Ca9Sb3N2 (P-3m1) by r2SCAN+rVV10 -> resistivity times mean free path along worst axis 58.9 ×10⁻¹⁶ Ω m²
Cu2 K2 S1 Se1 (Amm2) by r2SCAN+rVV10 -> electrons per atom (filled shells, S 3p) 5.1, band centre from the valence band top (filled shells, S 3p) -2.84 eV